adsorbed Ag monomer on compressively strained Ru(0001) (3%, biaxial) by transition-state theory on PBEsol with r2SCAN+rVV10's prefactor (remark: not checked against measurements; only a scale, as the barrier is under 3 kT) -> rate per path of hopping in the easiest direction (25 °C) 8.3e+10 s⁻¹, rate per path of hopping in the easiest direction (100 °C) 1.4e+11 s⁻¹, rate per path of hopping in the easiest direction (250 °C) 2.5e+11 s⁻¹, rate per path of hopping in the easiest direction (400 °C) 3.5e+11 s⁻¹
amorphous SiO2 with a surface OH density of 4.1 nm⁻², band of the C-C stretch of CH2 bonded to C and Si (mixed with the C-C stretch of CH3 bonded to C; rock of CH3 bonded to C; one mode per cell) at the reacting site after the step O-H* + Si(nPr)(OMe)3 → O-Si(nPr)(OMe)2* + MeOH, 1.5 nm² per periodic cell by DFT (PBEsol) (remark: not checked against measurements; one small patch, and a learned potential made the glass; another conformer than in r2SCAN+rVV10; the product may have lower forms; rough, from few k-points) -> infrared intensity (per cell, summed over both in-plane directions) 4.9 km/mol
amorphous In-Ga-O with In:Ga = 1:5, interstitial H (charge 0; as H on metal; nearest metals Ga at 2.1 Å, Ga at 2.2 Å, Ga at 2.9 Å, Ga at 2.9 Å and In at 3.1 Å) by HSE06 hybrid DFT (remark: not checked against measurements; a learned potential made the glass; the structure isn't a minimum in HSE06) -> energy relative to the mean of the two neighbouring charge states (positive if this form is never stable, counting only the hydride at -1) 2.09 eV
amorphous In-Ga-Zn oxide (In:Ga:Zn = 2:3:1), In atom (bonded to 6 O; 3.48 Å from the defect) at interstitial H (charge +1; as a hydroxyl; nearest metals Ga at 2.4 Å, Ga at 2.5 Å, Ga at 3.2 Å, Ga at 3.2 Å and In at 3.5 Å) by LAK on r2SCAN geometries (remark: such values missed their lab check, which had only other elements; a learned potential made the glass; includes a lasting rearrangement of the glass; the sign means little, as η is near 1) -> quadrupole coupling C_Q of ¹¹⁵In 156 MHz
zinc-blende BP in F-43m, Mo on B's site, neutral, 1 unpaired electron, 1e20 defects/cm³ by HSE06 (partly with r2SCAN force constants) + T-matrix and Boltzmann transport (remark: the same calculation in r2SCAN missed its lab check; leaves out scattering by the defect's spin or reorientation; rough, as its electronic state depends on the k-points; the force constants are rough) -> lattice thermal conductivity at 300 K (with only the defect's mass change) 162 W/(m K), lattice thermal conductivity at 300 K (with only the defect's force-constant change) 205 W/(m K)
CCCHC(C)O* → CCCHCC* + O* step on the (101) face of Al/Cu-terminated θ-CuAl2 by harmonic transition-state theory on RPBE//rev-vdW-DF2 (remark: the surface itself rearranges; a much lower path may exist) -> log10 of the forward rate constant in s⁻¹ (200 °C) -1.7, log10 of the forward rate constant in s⁻¹ (300 °C) 0.9, log10 of the forward rate constant in s⁻¹ (400 °C) 2.8, log10 of the backward rate constant in s⁻¹ (300 °C, per site at unit coverages) -3.0
gallium arsenide, gallium-on-arsenic antisite defect (Ga_As), N↑ − N↓ equivalent to 3 μB at q = +1 and 2 μB at q = 0 by DD-r2SCAN (remark: the spin is unsure; such barriers missed their lab check, and real ones can be far lower) -> Marcus capture barrier (electron capture at charge +1) 1.11 eV, classical capture barrier from the configuration-coordinate curves (hole capture at charge 0) 0.02 eV, Marcus capture barrier (hole capture at charge 0) 0.02 eV
Si0.5Ge0.5(100) with OH on the Si atom and H on the Ge atom of every dimer, alternating sides along the row, band of the symmetric N-C stretch of CH3 bonded to N (3 modes per cell) at the reacting site after the step O-H* + Hf(NMe2)4 → O-Hf(NMe2)3* + HNMe2, 1.2 nm² per periodic cell by DFT (PBEsol) (remark: not checked against measurements; one random arrangement of the alloy; the product may have lower forms; rough, from few k-points) -> infrared intensity (per cell, summed over both in-plane directions) 500 km/mol
Al1 Ir1 in No. 221, interstitial argon diffusion, rate-limiting transition state for 3D diffusion, Ar with 4 Al and 2 Ir neighbors by r2SCAN meta-GGA (remark: the real crystal is probably full of vacancies, unlike this ideal one) -> vibrational energy ħω of Ar in the fixed host (lower of two modes across the path) 41 meV, vibrational energy ħω of Ar in the fixed host (higher of two modes across the path) 58 meV
gallium nitride, gold in an interstitial position (Au_i), charge +2, spin 1/2, about Cs symmetry, nucleus: N with 4 Ga at 1.92 to 1.95 Å, 2.91 Å from the atom with the most spin, mean of 2 alike by r2SCAN on HSE06 geometries -> net spin on the atom (in its Voronoi cell) 0.035 electrons
substitutional Zn on the Ru site in amorphous Ru80P20, mean across local environments, one per site by RPBE on r2SCAN geometries (remark: not checked against measurements; a learned potential made the glass; sites were chosen for an easy hop of the host's atom) -> binding energy to a neighbouring Ru vacancy (positive if they attract) 0.22 eV, barrier to hop into a neighbouring Ru vacancy 0.35 eV
bare NiSi(010), in the setting Pnma, whose b is the shortest axis, C atom (bonded to H and 2 C, and to Ni of the surface) of intact adsorbed pyrrole, coverage 0.89 per nm² by r2SCAN ΔSCF on r2SCAN+rVV10 geometries (remark: not checked against measurements; the thin slab distorts; the surface is metastable, as it has a lower form) -> core-level C 1s binding-energy shift (relative to C bonded to H and 2 C in gaseous pyrrole, after adding the adsorbate-free surface's work function) -0.57 eV, initial-state part of the C 1s shift (relative to C bonded to H and 2 C in gaseous pyrrole, after adding the adsorbate-free surface's work function) 2.55 eV, final-state (screening) part of the C 1s shift (relative to C bonded to H and 2 C in gaseous pyrrole, after adding the adsorbate-free surface's work function) -3.12 eV
single interstitial Ti atom in a-Si4O5N2, q = +1 e, Fermi level in mid-gap, arithmetic mean over the global-minimum sites of the cells by r2SCAN meta-GGA (remark: not checked against measurements; a learned potential made the glass) -> solution energy (against bulk Ti) 0.59 eV, solution energy (against a free Ti atom) -4.05 eV
C-type yttrium oxide, zirconium–zirconium complex (Zr_Y–Zr_Y), lowest formation energy configuration for each q by r2SCAN meta-GGA (remark: the pair may not be bound; not checked against measurements) -> transition level above valence band (+2/0) 4.06 eV, pressure coefficient of the transition level's height above the valence band (+2/0) 13 meV/GPa, pressure coefficient of the transition level's depth below the conduction band (+2/0) 14 meV/GPa
the aqueous oxidation of the Si-H bond of SiH(OH)2-H by peracetic acid, 3 further explicit waters, etchant at 1 mol/L, multistep oxidation by ωB97M-V/C-PCM//B3LYP-D4 (remark: this method missed its lab check) -> Gibbs energy of the reactant complex relative to the separated reactants (25 °C) 20.1 kJ/mol, Gibbs energy of the first transition state relative to the separated reactants (Si-O forms and 3 H transfers, 25 °C) 82.5 kJ/mol, Gibbs energy of the first intermediate relative to the separated reactants (adduct, 25 °C) 38.4 kJ/mol, Gibbs energy of the second intermediate relative to the separated reactants (adduct, 25 °C) 78.1 kJ/mol, Gibbs energy of the third transition state relative to the separated reactants (H-O forms, Si-H breaks and O-O breaks, 25 °C) 106.3 kJ/mol, Gibbs energy of the product complex relative to the separated reactants (25 °C) -438.0 kJ/mol
N dangling bond (backed by three Ga) with added OH near the interface of Si3N4 on the polar faces of GaN, depth 1.0 Å in the GaN, N-polar (000-1) face against Si3N4, interface 2 by HISS (remark: one site in one model; the glass itself may hold the carrier; a lower structure may be missing; a nearby site is lower; a lower state of another sort isn't counted; its depth differs with its charge; the same calculation in HSE06 missed its lab check) -> transition level above valence band of GaN (+1/0) 0.77 eV
monoclinic zirconia, carbon–silicon complex (C_O–Si_Zr), charge +3, spin 1/2, on the O site with 3 Zr at a mean 2.09 Å, about C1 symmetry, nucleus: Zr with 6 O at 2.02 to 2.26 Å and 1 C at 2.73 Å, 2.73 Å from the atom with the most spin by DD-PBE0 on HSE06 geometries (remark: the isotropic part is numerically unsure by about 3 MHz; the isotropic part lacks core polarization) -> isotropic ⁹¹Zr hyperfine coupling a 16.5 MHz
amorphous In-Zn-O with In:Zn = 2:1, O atom (bonded to 3 In and 1 Zn; to 3 In and 2 Zn without the defect; 3.79 Å from the defect) at interstitial H (charge +1; as a hydroxyl; nearest metals In at 2.5 Å, In at 2.6 Å, Zn at 2.7 Å, In at 2.8 Å and Zn at 2.9 Å) by r2SCAN meta-GGA (remark: not checked against measurements; a learned potential made the glass; without the cell's charged background, about 0.2 eV higher per unit of positive charge; with the core hole its sign may differ) -> initial-state O 1s binding-energy shift (relative to its element's mean in the defect-free film) -0.37 eV, initial-state O 1s binding-energy shift (relative to the same atom without the defect) -0.09 eV
gaseous Zr(MeCp), name: (methylcyclopentadienyl)zirconium by binary-encounter-Bethe (BEB) theory on G0W0 levels//ωB97X-D3(BJ) (remark: not checked against measurements; a ground state's spin is unsure) -> total electron-impact ionization cross section at 8 eV 2.29 Å², total electron-impact ionization cross section at 10 eV 4.25 Å², total electron-impact ionization cross section at 12 eV 6.10 Å², total electron-impact ionization cross section at 15 eV 9.00 Å², total electron-impact ionization cross section at 20 eV 13.6 Å², total electron-impact ionization cross section at 30 eV 19.3 Å²
interstitial iridium impurity in amorphous hydrogenated silicon-rich nitride (SiN:H, 13% H), q = +3 e, Fermi level in mid-gap, arithmetic mean over the global-minimum sites of the cells by PBEsol on r2SCAN geometries (remark: not checked against measurements; the glass is a bond-switching model; this method may prefer other sites) -> solution energy (against bulk Ir) 3.44 eV, solution energy (against a free Ir atom) -4.94 eV
O vacancy near the interface of HfO2/SiO2 on Si(001) (model 2), 2.6 Å into the amorphous SiO2 from interface 1, the upper (001) face of Si against SiO2, total charge 0, reaction: Si-Si + H2O → Si-OH + H-Si by HSE06 hybrid DFT (remark: one path at one site in one model; may include a change elsewhere in the stack; not checked against measurements) -> forward barrier 0.91 eV, reverse barrier 3.38 eV, reaction energy (final less initial state) -2.47 eV
cubic SrTiO3 in Pm-3m, Ir on Sr's site by HSE06 hybrid DFT -> emission width at 300 K (electron capture at charge +2) 0.64 eV
pentatitanium trisilicide in No. 193, interstitial bromine diffusion, highest-energy transition state of 3D migration, Br with 2 Si and 6 Ti neighbors, host Si off-site by r2SCAN meta-GGA -> Bader charge of Br -1.07 e, Bader volume of Br 18.2 Å³
aqueous oxidation of the Si-Si bond of SiH(NH2)2-SiH3 (a cluster model of silicon-rich nitride) by H2O2, microsolvated by 3 additional H2O, c(etchant) = 1 mol/L, oxidation in multiple steps by PBE0-D3(BJ)/SMD//B3LYP-D4 (remark: this method missed its lab check; no saddle was found, so a constrained structure stands in for it) -> Gibbs energy of the first transition state relative to the separated reactants (Si-O forms, 25 °C) 54.5 kJ/mol